First-principles data

crystal & space group & case & functional & remark & result \\
\hline
Al(CH3)3 adsorbed on Ru(0001) precovered with 11.8 F per nm² & - & 1.02 nm² cell & optB88-vdW//rev-vdW-DF2 & the same calculation in rev-vdW-DF2 missed its lab check on clean surfaces; it may split as it lands & surface binding energy of the adsorbate, E_b (negative if bound) -1.70 eV \\
Cu(111)/double-layer graphene coincidence interface containing Hf & - & interfacial area of 0.66 nm² per solute, 12:13 surface-cell matching, rotated 16.1°, strains of -1.5% and -1.5% applied to the graphene & RPBE+D4 & the same calculation in r2SCAN missed its lab check; an idealized interface, with no sites tried inside the graphene & Rice-Wang strengthening energy per solute atom (negative if embrittling) with the solute on the graphene fracture surface 4.88 eV \\
amorphous Ga-Zn oxide (Ga:Zn = 2:1) & - & Ga atom (bonded to 3 O and 1 H; to 4 O without the defect; 1.73 Å from the defect) at an O vacancy holding two H (charge 0; as two H on metals; the missing O was bonded to 3 Ga; nearest metals Ga at 1.8 Å, Ga at 2.1 Å, Ga at 2.2 Å, Zn at 3.4 Å and Ga at 3.5 Å) & r2SCAN & not checked against measurements; a learned potential made the glass; with the core hole its sign may differ & ΔE_B(Ga 1s, initial state) with respect to the pristine-film Ga average 0.66 eV; initial-state contribution to the Ga 1s binding energy shift, referenced to the same atom with no defect present 0.35 eV \\
gas-phase dissociation SeMe(NHtBu)⁻ (in loosely held pieces) → Se(NHtBu) + CH3⁻ & - & - & ωB97M-V//ωB97X-D3(BJ) & not checked against measurements; the ion is at best metastable & D(0 K) 2.16 eV \\
periodically repeated stack of (100)-oriented TiO2 and GeO2 layers on a common anatase lattice & - & 2 and 1 cation planes in turn, stress-free, space group Imma, the ideal anatase cell's axes, single domain at 0 K and fixed strain & PBEsol & the same calculation in r2SCAN+rVV10 missed its lab check & cross-plane relative permittivity ε_r between applied fields of ±1 MV/cm 32.5; induced polarization perpendicular to the layers at E = 1 MV/cm 2.79 μC/cm2; energy stored per unit volume at 1 MV/cm along the layer normal 1.39 J/cm³ \\
hydroxylated monoclinic HfO2(001), with 7.6 bridging OH per nm², after adding 7.6 HF per nm² & - & one impact of a neutral 50 eV Ar atom, incident along the normal, aimed at a point 0.1 Å from the highest Hf atom, on a line that passes 0.70 Å from F at the top and 1.99 Å from H at the top, slab at 0 K, depths below the host's highest atom, negative above it & r²SCAN molecular dynamics & the total energy wasn't well conserved; one trajectory, not a mean & slab kinetic energy at 0.8 fs 0.00 eV; slab kinetic energy at 5 fs 0.00 eV; slab kinetic energy at 9.2 fs 0.04 eV; slab kinetic energy at 13.4 fs 1.64 eV; slab kinetic energy at 16.1 fs 7.07 eV; slab kinetic energy at 19.1 fs 16.51 eV \\
zincblende SiGe & - & nearest-neighbor H_i–C_Si pair, an ordered alloy, charge 0, C3v symmetry, local vibrational mode: the 3rd highest of 4, 2-fold degenerate & r2SCAN & - & vibrational frequency in the harmonic approximation 552 cm^-1; harmonic frequency calculated in the 64-atom host supercell with one k-point 564 cm^-1; harmonic frequency with the defect's H replaced by D 525 cm^-1; harmonic frequency with ¹³C substituted for ¹²C at the defect C atom 533 cm^-1 \\
reaction Rh(EtCp)(cod)* → Rh(cod)* + (EtCp)* on Rh(211) precovered with 11.2 H per nm² & - & 1.78 nm² cell, cod: 1,5-cyclooctadiene & r²SCAN+rVV10//rev-vdW-DF2 & the same calculation in rev-vdW-DF2 missed its lab check on clean surfaces' barriers; an adsorbate's ring lies on the surface, and has nearly left its metal; the slab's lower magnetic state isn't used & activation barrier relative to the adsorbed reactant 0.20 eV \\
the aqueous cleavage of the Zr-O bond of Zr(OH)F2-OZr(OH)3 (a cluster model of ZrO2) by HF & - & 3 further explicit waters, etchant at 1 mol/L, a path on which the metal first binds the new group & r²SCAN-D4/SMD//B3LYP-D4 & this method missed its lab check; includes the metal's uptake of water; the metal may hold too few waters; forms with a further bridge, which can be much lower, were left out & ΔG_PC relative to isolated reactants (T = 25 °C) -98.3 kJ/mol \\
rutile SnO2 & P42/mnm & point defect Cd_Sn, spin-polarized, total moment 3 μB at charge state +1 and 2 μB at charge state 0, not the lowest-energy structure but a metastable one at charge state 0 & HISS & such barriers missed their lab check, and real ones can be far lower & height of the crossing point above the initial-state minimum in the configuration coordinate diagram, electron capture at q = +1 1.68 eV; Marcus electron-capture barrier, q = +1 2.29 eV; ΔE_b for hole capture, q = 0 (classical, from potential energy curves along the configuration coordinate) 0.01 eV; hole capture barrier from Marcus theory (initial charge state 0) 0.00 eV \\
SiGe (F-43m) with Zn on 1.56% of the Ge sites (3.7×10²⁰ cm⁻³) & - & ordered alloy, periodic array of neutral dopants, at the undoped r2SCAN lattice, no spin-orbit coupling & LAK on r²SCAN geometries & the same calculation in HSE06 missed its lab check & calculated change in the gap between the host-like VBM and CBM on doping -0.146 eV \\
atomistic model 3 of SiO2 on the (001) surface of silicon & - & Si vacancy with added 3 H (charge -1; 3.3 Å into the Si from the interface; nearest its centre are H at 1.1 Å, H at 1.1 Å and H at 1.1 Å) in a stack & PBEsol on HSE06 geometries & atoms' shifts narrowly missed their lab check; one small model of the interface & defect-induced initial-state Si 2p binding-energy shift averaged over 3 atoms 3.9 Å from the defect center (lower-valued of 2 site types at that distance) -0.34 eV; change in Si 2p binding energy on introducing the defect (initial-state model, 2-atom average for the higher-valued of 2 kinds of site 3.9 Å from the defect centre) -0.29 eV; initial-state Si 2p chemical shift caused by the defect, mean over 2 atoms at d = 4.1 Å from the defect's centre, the 3rd highest of 3 groups there -0.42 eV; initial-state Si 2p BE shift due to the defect for the atom with the 2nd highest of 3 distinct values 4.1 Å from its center -0.31 eV; initial-state contribution to the defect-induced Si 2p binding-energy shift ΔE_B of an individual atom 4.1 Å from the defect center (algebraically largest of 3 distinct shifts at that distance) -0.20 eV; defect-induced Si 2p BE shift in the initial-state approximation (one atom, 4.2 Å from the defect center) -0.47 eV \\
nitrogen interstitial in the subsurface region of IrSi(011) (Si-terminated) & - & axes b < a < c, weakest-bound atom of a 5.1 N atoms/nm² adlayer (4 per cell), rest left on the surface, most stable site 2.15–4.3 Å below the surface & rev-vdW-DF2 & the layer reconstructs the surface, and other reconstructions may be lower; a whole plane shifted sideways, so it may depend on the slab's size & N z-coordinate relative to the top atoms of the clean slab (positive towards vacuum) -4.49 Å; distance from the nitrogen atom to its nearest silicon neighbor 1.73 Å; distance from the nitrogen atom to its nearest iridium neighbor 2.06 Å; distance d_N–N to the nearest neighbouring N of the overlayer 6.38 Å; Bader charge of the nitrogen atom -1.31 e \\
amorphous InGaZnO_x (In/Ga/Zn molar ratio 3/1/1) & - & In atom (bonded to 5 O; 3.48 Å from the defect) at an O vacancy (charge 0; the missing O was bonded to 1 In and 2 Ga; nearest metals In at 1.5 Å, Ga at 1.6 Å, Ga at 2.4 Å, Zn at 2.7 Å and In at 3.4 Å) & r2SCAN & such values missed their lab check, which had only other elements; a learned potential made the glass & C_Q(¹¹⁵In) -234 MHz; quadrupolar asymmetry 0.63 \\
AlN (P63mc) with Te on 2.78% of the N sites (1.3×10²¹ cm⁻³) & - & periodic array of neutral dopants, at the undoped r2SCAN lattice, site symmetry m, no spin-orbit coupling & r2SCAN & not checked against measurements & doping-induced shift of the lowest sublevel of the split conduction band edge (majority spin) -1.348 eV; spectral weight of the lowest CBM-derived majority-spin level 16 %; doping-induced conduction band edge shift ΔE_c for the second split level from the bottom (majority spin) 0.011 eV; share of spectral weight in the second-lowest sublevel of the split CBM, majority spin 65 % \\
(0001) surface of β-Si3N4 bearing 6.0 NH2 and 6.0 NH per square nanometer & - & band of the bend of NH bonded to two Si (the 3rd highest in wavenumber of 3 such; one mode per cell) at the reacting site after the step N-H* + HfI4 → N-HfI3* + HI, computational cell 1.5 nm² in area & r²SCAN+rVV10 & such values missed their lab check in r2SCAN+rVV10; the product may have lower forms & vibrational frequency in the harmonic approximation 795 cm^-1 \\
cobalt silicide Co2Si & Pnma & random distribution of silicon vacancies, defect concentration 19% on the Si sublattice, 6.2 per 100 sites overall, FM starting configuration, frozen lattice, orientationally averaged & LDA + Kubo-Greenwood on PBEsol geometries & may be somewhat high, as the method gives the perfect crystal a resistivity too; unreliable and perhaps mostly an artifact, as the method gives even the perfect crystal a sizable resistivity; the host has few or slow carriers, so it may be off severalfold; any ferromagnetism of this host is weak, and may not be real; not fully relaxed & residual resistivity ρ_↑ of the spin channel parallel to the initial magnetic moments 210 μΩ·cm; single-spin-channel residual resistivity ρ_0 (spin antiparallel to the initial magnetisation) 280 μΩ·cm \\
regular hafnium–oxygen bond near the interface of HfO2 on germanium(001) & - & 1.8 Å into the amorphous HfO2 from interface 1, the upper (001) face of Ge against HfO2, total charge 0, reaction: among the atoms of Hf-O + H2O, a step that breaks Ge-Ge, O-Hf, O-Hf, Hf-O and O-H and forms Ge-O, Hf-O, Hf-O and O-H & HSE06 & one path at one site in one model; a more direct path may be much lower; an end point may not be fully relaxed; the path dips below its start; not checked against measurements & forward barrier height 1.51 eV \\
gas-phase dissociative electron attachment e⁻ + ZnMe(SiCl3) → Zn(SiCl3) + CH3⁻ & - & - & CCSD(T)//ωB97X-D3(BJ) & not checked against measurements & thermodynamic threshold (T = 0 K) 3.07 eV \\
TaN & P-62m & S trapped at a vacancy of Ta, the lowest of the inequivalent Ta sites & r²SCAN+rVV10 on rescaled r²SCAN geometries & not checked against measurements; the small cell strains the interstitial, raising its energy; includes the vacancy's move to another kind of site & base-10 logarithm of the number of vacancies per host atom needed to bind half of the sulfur atoms at 100 °C -31.9; base-10 logarithm of the number of vacancies per host atom needed to bind half of the sulfur atoms at 400 °C -17.9; base-10 logarithm of the number of vacancies per host atom needed to bind half of the sulfur atoms at 800 °C -11.4 \\
self-trapped holes (a peroxide at charge +2) in amorphous Ga-Zn oxide (Ga:Zn = 1:1) & - & - & DD-PBE0 & a learned potential made the glass; not checked against measurements, and a related check on crystals missed & standard deviation of the (+2/0) charge transition level across sites at the top of the valence band 0.24 eV; standard deviation σ of the height of the (+2/0) defect transition level above the valence band edge, over sites at the VB top 0.21 eV \\
hydroxylated (101) face of α-cristobalite SiO2 with 4.9 OH nm⁻² present as single silanols & - & band of the torsion of OH bonded to Si (mixed with the C-C stretch of CH3 bonded to C; one mode per cell) at the reacting site after the step O-HfCl3* + tBuOH → O-HfCl2(OtBu)* + HCl (earlier: HfCl4 binds at O-H and loses Cl as HCl), computational cell 1.6 nm² in area & rev-vdW-DF2 & such values missed their lab check in r2SCAN+rVV10; the product may have lower forms & vibrational frequency in the harmonic approximation 790 cm^-1 \\
an As vacancy near the interface of pseudomorphic Al0.25Ga0.75As on GaAs(001) & - & 2.1 Å into the Al0.25Ga0.75As from interface 1, at a site bonded to 1 Al + 3 Ga & HISS & one site in one model; a metastable level in HSE06; not converged with the cell's size; the same calculation in HSE06 missed its lab check & (0/-1) charge transition level above the VBM of GaAs 0.87 eV; (-1/-2) charge transition level above the VBM of GaAs 1.42 eV; (-2/-3) charge transition level above the VBM of GaAs 1.29 eV \\
gallium nitride GaN & - & point defect Bi_Ga, defect charge +2, concentration 1e20 cm⁻³, carrier-phonon scattering not included & HSE06 (partly with r²SCAN force constants) + T-matrix and Boltzmann transport & the same calculation in r2SCAN missed its lab check on dopants that give free carriers; from a small supercell, whose images affect the defect strongly & ⟨τ_ph-def⁻¹⟩ at 1 THz (mass difference only) 0.20 ns⁻¹; ⟨τ_ph-def⁻¹⟩ at 1.5 THz (mass difference only) 1.3 ns⁻¹; ⟨τ_ph-def⁻¹⟩ at 2 THz (mass difference only) 6.2 ns⁻¹; ⟨τ_ph-def⁻¹⟩ at 3 THz (mass difference only) 130 ns⁻¹; ⟨τ_ph-def⁻¹⟩ at 4 THz (mass difference only) 77 ns⁻¹; ⟨τ_ph-def⁻¹⟩ at 6 THz (mass difference only) 35 ns⁻¹ \\
gas-phase dissociation Mg(SMe)2⁺ → Mg(SMe) + SMe⁺ (rearranged) & - & - & ωB97M-V//ωB97X-D3(BJ) & not checked against measurements & D(0 K) 2.60 eV \\
gallium arsenide GaAs & - & nearest-neighbor Mg_Ga–Ga_As pair, defect charge of +3 & r2SCAN & - & As Bader charge (mean of 3 atoms, 4.8 Å from defect centre) -0.64 e \\
wurtzite AlN & P63mc & Al on N's site, net spin 2 μB at charge +2 and 3 μB at charge +1 & DD-r²SCAN & such values missed their lab check & vertical luminescence energy for conduction-band electron capture, initial defect charge +2 2.03 eV; vertical photoionization energy for electron emission from charge state +1 4.55 eV; vertical optical emission energy, defect to valence band, charge +1 before capture 2.09 eV; vertical valence-band-to-defect transition energy, initial charge +2 4.62 eV \\
pristine MgO(100) & - & C atom (bonded to 3 F and C; C-F 1.33 to 1.37 Å, C-C 1.53 Å) of intact adsorbed hexafluoroacetylacetone (enol), adsorbed at a surface density of 0.71 × 10¹⁴ per cm² & r²SCAN ΔSCF on r²SCAN+rVV10 geometries & not checked against measurements; at best metastable, as a reacted form is lower; a bond of the surface opens & initial-state part of the C 1s shift (relative to C bonded to 3 F and C in gaseous Hhfac, 1.34, 1.34, 1.34 and 1.52 Å from its heavy neighbours) -1.54 eV \\
step MoCl4* + SiH3* → MoCl3* + SiH3Cl* on the Mo/Si-terminated (110) facet of tetragonal MoSi2 & - & - & r²SCAN+rVV10//rev-vdW-DF2 & this method puts whole depositions too far uphill & reaction energy at infinite separation of the adsorbed species 0.42 eV \\
a 2-atom Sb cluster on TiN(111), with a full layer of F in the places of the next N & - & unreacted with the surface & r²SCAN+rVV10 & this method missed its lab check; an idealized termination & flat-lying to heaped or upright conversion energy 0.06 eV \\
polar Pca2₁ phase of HfO2 with 6.25 cat.% La and compensating vacancies on 1.56% of O sites & - & biaxially strained (+1%) (111) film, single Hf30La2O63 SQS, coherent polarization reversal by exchange of the polar and nonpolar spacer layers & r²SCAN+rVV10 & this method missed its lab check; real films switch at far lower fields & ideal coercive field from the steepest point of the switching energy profile, forward 15.2 MV/cm; intrinsic coercive field from the maximum slope of the switching path, backward 11.4 MV/cm \\
amorphous Ga-Zn oxide (Ga:Zn = 1:5) & - & O atom (bonded to 1 Ga and 3 Zn; 3.31 Å from the defect) at an O vacancy (charge +2; the missing O was bonded to 1 Ga and 3 Zn; nearest metals Zn at 2.2 Å, Zn at 2.4 Å, Zn at 2.8 Å, Ga at 2.9 Å and Ga at 3.1 Å) & r2SCAN & not checked against measurements; a learned potential made the glass; includes a lasting rearrangement of the glass; without the cell's charged background, about 0.2 eV higher per unit of positive charge; with the core hole its sign may differ & ΔE_B(O 1s, initial state) with respect to the pristine-film O average 0.45 eV; initial-state contribution to the O 1s binding energy shift, referenced to the same atom with no defect present 0.08 eV \\